NaSrP (space group F-43m) by DFT-PBEsol -> calculated energy gap 1.56 eV
orthorhombic ordered BaSe0.25Te0.75 (space group Cmmm, #65), (001) biaxial strain, ε = +1.6% by DFT-PBEsol -> cell volume per atom 40.9 Å^3/atom
trigonal Be3Hg2ZnTe6 (space group P3m1, #156) by DFT (r2SCAN) -> cell volume per atom 27.7 Å^3/atom
monoclinic HSbS2 (space group C2/m, #12), (010) biaxial strain, ε = +2.4% by DD-PBE0+SOC -> calculated energy gap 2.01 eV
LaCaAuAg (space group F-43m) by HISS -> c44 22.73 GPa, Poisson's ratio (Voigt–Reuss–Hill average) 0.319, longitudinal wave speed cL in a polycrystal 3.283 km s⁻¹, polycrystalline transverse sound velocity 1.693 km s⁻¹, elastic Debye temperature θD 189.4 K
orthorhombic SiSO (space group I2_12_12_1, #24) by DFT (r2SCAN) -> cell volume per atom 18.5 Å^3/atom
trigonal Nb3Mo3Al2C4 (space group P3m1, #156) by DFT-PBEsol -> c33 363.2 GPa, c44 148.6 GPa, Poisson's ratio (Voigt–Reuss–Hill average) 0.263, longitudinal wave speed cL in a polycrystal 7.303 km s⁻¹, polycrystalline transverse sound velocity 4.142 km s⁻¹, elastic Debye temperature θD 587.3 K
monoclinic RuCu2Al2 (space group Cm, #8) by DFT-PBEsol -> longitudinal wave speed cL in a polycrystal 5.964 km s⁻¹, polycrystalline transverse sound velocity 3.102 km s⁻¹, elastic Debye temperature θD 440.8 K
cubic TiCo3B (space group Pm-3m, #221), in the unit cell of ZrCo3B by MACE-MPA-0 (machine-learned potential) (remark: without LO-TO splitting) -> maximum zone-center phonon frequency (no LO-TO splitting) 623 1/cm
rhombohedral YAlO3 (space group R32, #155) by DFT-PBEsol -> static dielectric constant 18.2 [measured: YAlO3 (orthorhombic, Pnma): static permittivity 16 (at 1 MHz)]
cubic PdCu4As (space group F-43m, #216) by PET-OMAD-S (machine-learned potential) -> enthalpy of formation 0.04 eV per atom
rhombohedral RbK4AgSb2 (space group R-3m, #166) by DFT-PBEsol -> lowest zone-centre optic mode frequency (negative when imaginary) 37.25 1/cm
orthorhombic ordered Ba0.5Sr0.5Al2S2Se2 (space group C222, #21) by hybrid DFT (HSE06) -> average bond length from Sr to its 8 closest atoms 3.244 Å
tetragonal NaLi2AuI4 (space group I-42m, #121) by mBEEF (remark: doubtful) -> hole effective mass mh* harmonically averaged over directions 1.373 mₑ
MnCo4Ga3 (space group R-3m) by PBEsol+SOC -> net spin moment 0.57 μB/atom
hexagonal Ta2PtAl3 (space group P6_3/mmc, #194) by DFT (r2SCAN) -> phonon resistivity ρph perpendicular to c at T = 300 K 32.15 uOhm cm, phonon contribution to the c-axis resistivity at 300 K 11.85 uOhm cm, electron-phonon coupling constant λ 0.159, mean free path le of conduction electrons at 300 K 12.71 nm